Relaxed structures from a DFT study of CH4 adsorbed on Al-terminated NiAl(100)

They can include metastable forms and reference structures, such as a clean host or a free molecule. Learned potentials proposed many of the starting structures, and made any amorphous part.

A slab (Al48CH4Ni36), relaxed in rev-vdW-DF2 with the first 48 atoms held:
89
Lattice="10.3862 0 0 -3.9947 9.5872 0 0 0 27.5" pbc="T T F"
Al 1.997 0.4 6
Al 5.992 1.198 6
Al -0.399 1.997 6
Al 3.595 2.796 6
Al 7.59 3.595 6
Al 1.198 4.394 6
Al 5.193 5.193 6
Al -1.198 5.992 6
Al 2.796 6.791 6
Al 6.791 7.59 6
Al 0.399 8.389 6
Al 4.394 9.188 6
Ni 0 0 7.44
Ni 3.995 0.799 7.44
Ni 7.989 1.598 7.44
Ni 1.598 2.397 7.44
Ni 5.593 3.196 7.44
Ni -0.799 3.995 7.44
Ni 3.196 4.794 7.44
Ni 7.19 5.593 7.44
Ni 0.799 6.392 7.44
Ni 4.794 7.19 7.44
Ni -1.598 7.989 7.44
Ni 2.397 8.788 7.44
Al 1.997 0.4 8.881
Al 5.992 1.198 8.881
Al -0.399 1.997 8.881
Al 3.595 2.796 8.881
Al 7.59 3.595 8.881
Al 1.198 4.394 8.881
Al 5.193 5.193 8.881
Al -1.198 5.992 8.881
Al 2.796 6.791 8.881
Al 6.791 7.59 8.881
Al 0.399 8.389 8.881
Al 4.394 9.188 8.881
Ni 0 0 10.321
Ni 3.995 0.799 10.321
Ni 7.989 1.598 10.321
Ni 1.598 2.397 10.321
Ni 5.593 3.196 10.321
Ni -0.799 3.995 10.321
Ni 3.196 4.794 10.321
Ni 7.19 5.593 10.321
Ni 0.799 6.392 10.321
Ni 4.794 7.19 10.321
Ni -1.598 7.989 10.321
Ni 2.397 8.788 10.321
Al 1.998 0.398 11.777
Al 5.993 1.198 11.774
Al -0.399 1.997 11.774
Al 3.595 2.796 11.774
Al 7.59 3.596 11.776
Al 1.198 4.395 11.773
Al 5.195 5.193 11.777
Al -1.2 5.994 11.776
Al 2.796 6.791 11.773
Al 6.792 7.589 11.775
Al 0.397 8.389 11.777
Al 4.395 9.188 11.775
Ni 0 0.006 13.261
Ni 3.998 0.8 13.256
Ni 7.991 1.597 13.26
Ni 1.597 2.401 13.258
Ni 5.594 3.194 13.256
Ni -0.798 3.99 13.255
Ni 3.193 4.793 13.26
Ni 7.191 5.591 13.275
Ni 0.803 6.393 13.255
Ni 4.786 7.188 13.258
Ni -1.598 7.989 13.28
Ni 2.398 8.788 13.26
Al 2.001 0.407 14.628
Al 5.992 1.199 14.628
Al -0.399 1.999 14.632
Al 3.597 2.796 14.627
Al 7.59 3.592 14.633
Al 1.197 4.395 14.628
Al 5.189 5.189 14.63
Al -1.189 5.985 14.623
Al 2.795 6.79 14.632
Al 6.781 7.594 14.611
Al 0.403 8.39 14.633
Al 4.394 9.188 14.63
H 7.485 6.224 18.068
H -1.765 7.609 18.078
H 6.854 7.9 18.098
C -2.73 7.239 18.448
H -2.721 7.223 19.544

A slab (Al48CH4Ni36), relaxed in rev-vdW-DF2 with the first 48 atoms held:
89
Lattice="10.3862 0 0 -3.9947 9.5872 0 0 0 27.5" pbc="T T F"
Al 1.997 0.4 6
Al 5.992 1.198 6
Al -0.399 1.997 6
Al 3.595 2.796 6
Al 7.59 3.595 6
Al 1.198 4.394 6
Al 5.193 5.193 6
Al -1.198 5.992 6
Al 2.796 6.791 6
Al 6.791 7.59 6
Al 0.399 8.389 6
Al 4.394 9.188 6
Ni 0 0 7.44
Ni 3.995 0.799 7.44
Ni 7.989 1.598 7.44
Ni 1.598 2.397 7.44
Ni 5.593 3.196 7.44
Ni -0.799 3.995 7.44
Ni 3.196 4.794 7.44
Ni 7.19 5.593 7.44
Ni 0.799 6.392 7.44
Ni 4.794 7.19 7.44
Ni -1.598 7.989 7.44
Ni 2.397 8.788 7.44
Al 1.997 0.4 8.881
Al 5.992 1.198 8.881
Al -0.399 1.997 8.881
Al 3.595 2.796 8.881
Al 7.59 3.595 8.881
Al 1.198 4.394 8.881
Al 5.193 5.193 8.881
Al -1.198 5.992 8.881
Al 2.796 6.791 8.881
Al 6.791 7.59 8.881
Al 0.399 8.389 8.881
Al 4.394 9.188 8.881
Ni 0 0 10.321
Ni 3.995 0.799 10.321
Ni 7.989 1.598 10.321
Ni 1.598 2.397 10.321
Ni 5.593 3.196 10.321
Ni -0.799 3.995 10.321
Ni 3.196 4.794 10.321
Ni 7.19 5.593 10.321
Ni 0.799 6.392 10.321
Ni 4.794 7.19 10.321
Ni -1.598 7.989 10.321
Ni 2.397 8.788 10.321
Al 1.998 0.4 11.775
Al 5.989 1.198 11.776
Al -0.397 1.997 11.776
Al 3.595 2.795 11.777
Al 7.592 3.595 11.773
Al 1.199 4.392 11.776
Al 5.194 5.194 11.774
Al -1.198 5.992 11.774
Al 2.795 6.793 11.773
Al 6.791 7.59 11.776
Al 0.398 8.391 11.777
Al 4.393 9.188 11.774
Ni 3.994 0.8 13.278
Ni 7.988 1.597 13.258
Ni 1.6 2.398 13.275
Ni 5.6 3.198 13.255
Ni -0.797 3.995 13.257
Ni 3.195 4.801 13.255
Ni 7.192 5.591 13.259
Ni 0.799 6.389 13.257
Ni 4.791 7.191 13.258
Ni -1.597 7.981 13.263
Ni 2.397 8.79 13.257
Ni 6.383 9.585 13.261
Al 1.99 0.392 14.609
Al 5.994 1.2 14.633
Al -0.404 1.999 14.628
Al 3.603 2.808 14.624
Al 7.592 3.595 14.629
Al 1.2 4.396 14.633
Al 5.194 5.194 14.627
Al -1.197 5.988 14.632
Al 2.796 6.793 14.629
Al 6.788 7.586 14.63
Al 0.403 8.384 14.629
Al 4.391 9.187 14.632
H 1.843 0.085 18.036
H 3.491 0.785 18.073
H 2.06 1.861 18.13
C 2.465 0.892 18.446
H 2.463 0.832 19.541

A slab (Al48CH4Ni36), relaxed in rev-vdW-DF2 with the first 48 atoms held:
89
Lattice="10.3862 0 0 -3.9947 9.5872 0 0 0 27.5" pbc="T T F"
Al 1.997 0.4 6
Al 5.992 1.198 6
Al -0.399 1.997 6
Al 3.595 2.796 6
Al 7.59 3.595 6
Al 1.198 4.394 6
Al 5.193 5.193 6
Al -1.198 5.992 6
Al 2.796 6.791 6
Al 6.791 7.59 6
Al 0.399 8.389 6
Al 4.394 9.188 6
Ni 0 0 7.44
Ni 3.995 0.799 7.44
Ni 7.989 1.598 7.44
Ni 1.598 2.397 7.44
Ni 5.593 3.196 7.44
Ni -0.799 3.995 7.44
Ni 3.196 4.794 7.44
Ni 7.19 5.593 7.44
Ni 0.799 6.392 7.44
Ni 4.794 7.19 7.44
Ni -1.598 7.989 7.44
Ni 2.397 8.788 7.44
Al 1.997 0.4 8.881
Al 5.992 1.198 8.881
Al -0.399 1.997 8.881
Al 3.595 2.796 8.881
Al 7.59 3.595 8.881
Al 1.198 4.394 8.881
Al 5.193 5.193 8.881
Al -1.198 5.992 8.881
Al 2.796 6.791 8.881
Al 6.791 7.59 8.881
Al 0.399 8.389 8.881
Al 4.394 9.188 8.881
Ni 0 0 10.321
Ni 3.995 0.799 10.321
Ni 7.989 1.598 10.321
Ni 1.598 2.397 10.321
Ni 5.593 3.196 10.321
Ni -0.799 3.995 10.321
Ni 3.196 4.794 10.321
Ni 7.19 5.593 10.321
Ni 0.799 6.392 10.321
Ni 4.794 7.19 10.321
Ni -1.598 7.989 10.321
Ni 2.397 8.788 10.321
Al 1.997 0.4 11.774
Al 5.992 1.198 11.774
Al -0.4 1.999 11.776
Al 3.595 2.796 11.773
Al 7.591 3.595 11.777
Al 1.196 4.395 11.776
Al 5.194 5.193 11.774
Al -1.198 5.992 11.775
Al 2.795 6.791 11.776
Al 6.792 7.589 11.776
Al 0.4 8.388 11.776
Al 4.395 9.187 11.774
Ni 0.001 0 13.261
Ni 3.994 0.802 13.259
Ni 7.99 1.595 13.255
Ni 1.598 2.393 13.256
Ni 5.589 3.195 13.259
Ni -0.798 3.994 13.277
Ni 3.2 4.795 13.254
Ni 7.185 5.59 13.261
Ni 0.8 6.392 13.275
Ni 4.794 7.19 13.261
Ni -1.599 7.996 13.259
Ni 2.399 8.788 13.257
Al 1.998 0.401 14.632
Al 5.994 1.197 14.627
Al -0.4 1.995 14.633
Al 3.593 2.797 14.628
Al 7.585 3.589 14.628
Al 1.208 4.389 14.624
Al 5.192 5.192 14.632
Al -1.206 5.998 14.61
Al 2.799 6.791 14.633
Al 6.79 7.59 14.63
Al 0.402 8.395 14.628
Al 4.394 9.188 14.628
H -0.745 4.479 18.109
H 0.378 5.874 18.092
H -1.392 6.149 18.087
C -0.587 5.505 18.463
H -0.59 5.521 19.559

A slab (Al48CH4Ni36), relaxed in rev-vdW-DF2 with the first 48 atoms held:
89
Lattice="10.3862 0 0 -3.9947 9.5872 0 0 0 27.5" pbc="T T F"
Al 1.997 0.4 6
Al 5.992 1.198 6
Al -0.399 1.997 6
Al 3.595 2.796 6
Al 7.59 3.595 6
Al 1.198 4.394 6
Al 5.193 5.193 6
Al -1.198 5.992 6
Al 2.796 6.791 6
Al 6.791 7.59 6
Al 0.399 8.389 6
Al 4.394 9.188 6
Ni 0 0 7.44
Ni 3.995 0.799 7.44
Ni 7.989 1.598 7.44
Ni 1.598 2.397 7.44
Ni 5.593 3.196 7.44
Ni -0.799 3.995 7.44
Ni 3.196 4.794 7.44
Ni 7.19 5.593 7.44
Ni 0.799 6.392 7.44
Ni 4.794 7.19 7.44
Ni -1.598 7.989 7.44
Ni 2.397 8.788 7.44
Al 1.997 0.4 8.881
Al 5.992 1.198 8.881
Al -0.399 1.997 8.881
Al 3.595 2.796 8.881
Al 7.59 3.595 8.881
Al 1.198 4.394 8.881
Al 5.193 5.193 8.881
Al -1.198 5.992 8.881
Al 2.796 6.791 8.881
Al 6.791 7.59 8.881
Al 0.399 8.389 8.881
Al 4.394 9.188 8.881
Ni 0 0 10.321
Ni 3.995 0.799 10.321
Ni 7.989 1.598 10.321
Ni 1.598 2.397 10.321
Ni 5.593 3.196 10.321
Ni -0.799 3.995 10.321
Ni 3.196 4.794 10.321
Ni 7.19 5.593 10.321
Ni 0.799 6.392 10.321
Ni 4.794 7.19 10.321
Ni -1.598 7.989 10.321
Ni 2.397 8.788 10.321
Al 1.997 0.399 11.775
Al 5.993 1.198 11.774
Al -0.398 1.995 11.776
Al 3.595 2.796 11.776
Al 7.591 3.594 11.773
Al 1.198 4.395 11.774
Al 5.193 5.192 11.774
Al -1.199 5.995 11.776
Al 2.795 6.791 11.773
Al 6.792 7.591 11.777
Al 0.397 8.389 11.777
Al 4.397 9.188 11.776
Ni 4.003 0.801 13.261
Ni 7.99 1.596 13.257
Ni 1.596 2.406 13.26
Ni 5.594 3.195 13.259
Ni -0.799 3.996 13.258
Ni 3.195 4.795 13.26
Ni 7.191 5.585 13.253
Ni 0.797 6.391 13.257
Ni 4.787 7.188 13.255
Ni -1.599 7.989 13.279
Ni 2.399 8.789 13.257
Ni -3.995 9.585 13.276
Al 2.003 0.41 14.608
Al 5.996 1.199 14.632
Al -0.402 2.001 14.629
Al 3.597 2.799 14.63
Al 7.59 3.593 14.629
Al 1.197 4.397 14.631
Al 5.193 5.192 14.627
Al -1.2 5.989 14.633
Al 2.794 6.791 14.629
Al 6.783 7.577 14.623
Al 0.405 8.387 14.628
Al 4.393 9.186 14.633
H 2.351 0.439 18.051
H -2.089 8.292 18.09
H -3.369 9.546 18.065
C -2.367 9.296 18.435
H -2.364 9.322 19.532

A slab (Al48CH4Ni36), relaxed in rev-vdW-DF2 with the first 48 atoms held:
89
Lattice="10.3862 0 0 -3.9947 9.5872 0 0 0 27.5" pbc="T T F"
Al 1.997 0.4 6
Al 5.992 1.198 6
Al -0.399 1.997 6
Al 3.595 2.796 6
Al 7.59 3.595 6
Al 1.198 4.394 6
Al 5.193 5.193 6
Al -1.198 5.992 6
Al 2.796 6.791 6
Al 6.791 7.59 6
Al 0.399 8.389 6
Al 4.394 9.188 6
Ni 0 0 7.44
Ni 3.995 0.799 7.44
Ni 7.989 1.598 7.44
Ni 1.598 2.397 7.44
Ni 5.593 3.196 7.44
Ni -0.799 3.995 7.44
Ni 3.196 4.794 7.44
Ni 7.19 5.593 7.44
Ni 0.799 6.392 7.44
Ni 4.794 7.19 7.44
Ni -1.598 7.989 7.44
Ni 2.397 8.788 7.44
Al 1.997 0.4 8.881
Al 5.992 1.198 8.881
Al -0.399 1.997 8.881
Al 3.595 2.796 8.881
Al 7.59 3.595 8.881
Al 1.198 4.394 8.881
Al 5.193 5.193 8.881
Al -1.198 5.992 8.881
Al 2.796 6.791 8.881
Al 6.791 7.59 8.881
Al 0.399 8.389 8.881
Al 4.394 9.188 8.881
Ni 0 0 10.321
Ni 3.995 0.799 10.321
Ni 7.989 1.598 10.321
Ni 1.598 2.397 10.321
Ni 5.593 3.196 10.321
Ni -0.799 3.995 10.321
Ni 3.196 4.794 10.321
Ni 7.19 5.593 10.321
Ni 0.799 6.392 10.321
Ni 4.794 7.19 10.321
Ni -1.598 7.989 10.321
Ni 2.397 8.788 10.321
Al 2 0.399 11.777
Al 5.991 1.198 11.777
Al -0.398 1.998 11.773
Al 3.596 2.794 11.777
Al 7.59 3.596 11.774
Al 1.199 4.393 11.773
Al 5.193 5.195 11.774
Al -1.199 5.992 11.776
Al 2.796 6.793 11.776
Al 6.79 7.59 11.774
Al 0.399 8.389 11.775
Al 4.392 9.188 11.775
Ni 10.383 -0.001 13.257
Ni 3.996 0.798 13.281
Ni 7.996 1.6 13.255
Ni 1.599 2.398 13.256
Ni 5.592 3.202 13.255
Ni -0.797 3.994 13.261
Ni 3.196 4.793 13.258
Ni 7.189 5.594 13.259
Ni 0.801 6.382 13.257
Ni 4.793 7.192 13.259
Ni -1.605 7.988 13.263
Ni 2.397 8.79 13.272
Al 1.99 0.401 14.628
Al 6.001 1.209 14.623
Al -0.397 1.997 14.629
Al 3.596 2.8 14.632
Al 7.59 3.596 14.627
Al 1.2 4.391 14.631
Al 5.193 5.195 14.629
Al -1.2 5.989 14.63
Al 2.797 6.788 14.63
Al 6.788 7.59 14.632
Al 0.396 8.377 14.61
Al 4.395 9.19 14.633
H 4.263 0.685 18.086
H -0.21 8.546 18.102
H 1.525 8.996 18.075
C 0.533 9.273 18.454
H 0.549 9.277 19.551
